Computed values

Crystal  Symmetry  System  Theory  Computed Kane energy of the transition across the least direct gap [eV]
Mg3O6Te  R-3  gap: HSE06, wavelength: 193, thickness: 500  r2SCAN  0.00
Ca3LiO6Ru  R-3c  gap: HSE06, wavelength: 193, thickness: 500  r2SCAN  0.15
Ba3Ga4O9  P-1  gap: HSE06, wavelength: 589, thickness: 500  r2SCAN  0.00
orthorhombic GeS  -  gap: HSE06, wavelength: 589, thickness: 500  r2SCAN+rVV10  0.13